Calculated properties

Compound & Symmetry & System & Method & Defect formation energy [eV] \\
\hline
PuSe & Pm-3m & neutral Pu vacancy, 32-atom cell, Se-rich & r2SCAN meta-GGA & -2.32 \\